{"compound": "NiFe2P", "space_group": "No. 82", "system": "(100)-oriented surface, film thickness 8.9 Å", "method": "DFT (LDA)", "workfunction [eV]": 4.62}
{"compound": "Ga3NiSc3Ge2", "space_group": "No. 189", "system": "(10-10)-oriented surface, film thickness 11.4 Å", "method": "DFT-PBEsol", "workfunction [eV]": 3.61}
{"compound": "In2Ag6Au3", "space_group": "No. 12", "system": "(100)-oriented surface, film thickness 8.7 Å", "method": "DFT-PBEsol", "workfunction [eV]": 4.35}
{"compound": "SrAuBi", "space_group": "P-6m2", "system": "(11-20) surface, 11.9 Å film", "method": "DFT-HSE06", "workfunction [eV]": 3.41}
{"compound": "GaZnMg", "space_group": "No. 12", "system": "(001)-oriented surface, film thickness 14.8 Å", "method": "DFT (LDA)", "workfunction [eV]": 3.92}
{"compound": "Zn2AuTi", "space_group": "No. 216", "system": "(110)-oriented surface, film thickness 4.4 Å", "method": "rev-vdW-DF2", "workfunction [eV]": 4.65}
{"compound": "UCu2P2", "space_group": "P-3m1", "system": "(11-20) surface, 3.8 Å film", "method": "PBEsol+D3(BJ)-ATM", "workfunction [eV]": 3.89}
{"compound": "Mn6V5Ge", "space_group": "No. 65", "system": "(010)-oriented surface, film thickness 12.0 Å", "method": "DFT-PBEsol", "remark": "doubtful", "workfunction [eV]": 5.08}
{"compound": "Sn2Ag2Ba3", "system": "(001) slab, thickness t ≈ 8 Å (ordered-cell indices)", "method": "DFT-r2SCAN", "workfunction [eV]": 2.58}
{"compound": "La2CaO2", "system": "(101) slab, thickness t ≈ 12 Å (ordered-cell indices)", "method": "SOGGA", "workfunction [eV]": 2.11}
{"compound": "Hf2TiGe2", "space_group": "P4/mbm", "system": "(100) surface, 10.3 Å film", "method": "DFT-r2SCAN", "workfunction [eV]": 3.81}
{"compound": "Ag3BaSb2", "space_group": "No. 12", "system": "(110)-oriented surface, film thickness 4.4 Å", "method": "DFT-PBEsol", "workfunction [eV]": 3.34}
{"compound": "AlGa2BAs4", "space_group": "No. 8", "system": "(010)-oriented surface, film thickness 5.7 Å", "method": "DFT-PBEsol", "remark": "doubtful", "workfunction [eV]": 5.12}
{"compound": "SnCu2Cl6", "system": "Pd on the Cu site in a sheet, 1 of 8 replaced", "method": "DFT-r2SCAN", "remark": "doubtful", "workfunction [eV]": 4.96}
{"compound": "Ta2Ti4C5", "space_group": "No. 12", "system": "(110)-oriented surface, film thickness 8.8 Å", "method": "DFT-PBEsol", "workfunction [eV]": 3.07}
{"compound": "Pd2Ni6N", "system": "(111) film, about 8 Å thick (on the ordered crystal's own axes), with V for the outermost Ni", "method": "DFT-r2SCAN", "workfunction [eV]": 4.98}
{"compound": "NiTaTe2", "space_group": "No. 53", "system": "two-dimensional crystal, 1-layer slab", "method": "HSE06+D3(BJ)", "workfunction [eV]": 4.45}
{"compound": "Pt", "system": "(10-10) film, about 10 Å thick", "method": "DFT-r2SCAN", "workfunction [eV]": 5.59}
{"compound": "Ca6Mg5Al", "space_group": "Immm", "system": "(001) surface, 8.2 Å film", "method": "DFT-r2SCAN", "workfunction [eV]": 3.24}
{"compound": "NiPtGe2", "space_group": "No. 11", "system": "(010)-oriented surface, film thickness 3.6 Å", "method": "DFT-r2SCAN", "workfunction [eV]": 5.09}
{"compound": "GaCuZr", "space_group": "No. 62", "system": "(100)-oriented surface, film thickness 9.7 Å", "method": "HISS", "workfunction [eV]": 4.71}
{"compound": "AlNiIrY2", "space_group": "No. 44", "system": "(100)-oriented surface, film thickness 4.1 Å", "method": "DFT-r2SCAN", "workfunction [eV]": 3.22}
{"compound": "Cu2Au3", "space_group": "No. 71", "system": "(001)-oriented surface, film thickness 15.0 Å", "method": "DFT-PBEsol", "workfunction [eV]": 5.11}
{"compound": "Zn2InSb2", "space_group": "P-3m1", "system": "(10-11) surface, 13.4 Å film", "method": "DFT-HSE06", "workfunction [eV]": 4.36}
{"compound": "Pd2Ge3", "space_group": "No. 62", "system": "(100)-oriented surface, film thickness 8.4 Å", "method": "DFT-HSE06", "workfunction [eV]": 4.81}
{"compound": "NiPd3", "system": "(0001) slab, ~9 Å thick, outermost Pd replaced by Zn", "method": "DFT-PBEsol", "workfunction [eV]": 4.69}
{"compound": "Nb2ZrC2", "system": "(100) slab, thickness ≈ 10 Å, indices referred to the ordered cell, B substituted for the outermost C", "method": "DFT-PBEsol", "workfunction [eV]": 4.08}
{"compound": "SnTi2ZrSe8", "space_group": "No. 12", "system": "two-dimensional crystal, 1-layer slab", "method": "DFT-r2SCAN", "workfunction [eV]": 5.81}
{"compound": "RhRuZrMg", "space_group": "No. 216", "system": "(110)-oriented surface, film thickness 8.9 Å", "method": "DFT-r2SCAN", "workfunction [eV]": 4.25}
{"compound": "ZrRuNiIn", "space_group": "F-43m", "system": "(110) surface, 9.0 Å film", "method": "DFT-HSE06", "workfunction [eV]": 4.08}
{"compound": "SmAsTe", "space_group": "No. 62", "system": "(010)-oriented surface, film thickness 4.0 Å", "method": "DFT-PBEsol", "workfunction [eV]": 3.74}
{"compound": "CuSrBaGe", "space_group": "No. 160", "system": "(11-20)-oriented surface, film thickness 8.6 Å", "method": "r2SCAN+rVV10", "workfunction [eV]": 2.67}